First-principles data

Formula; Symmetry; System; Theory; Result
CuHg2AlTe4; Pmn21; -; DFT (r2SCAN); "a 8.821 Å; b-axis lattice constant 7.714 Å; unit-cell parameter c 7.325 Å"
CaSn2; R-3m; (11-20) surface, 11.1 Å film; hybrid DFT (HSE06); calculated bandgap 0.00 eV
HfTi2V2N5; I4/mmm; (110) surface, 8.5 Å film; hybrid DFT (HSE06); work function φ 2.75 eV
Mo3S3Br; #148; neutral vacancy on the Mo sublattice, 28-site supercell, all Δμ = 0 relative to the elemental phases; PET-OMat-S (machine-learned potential); E_f 2.50 eV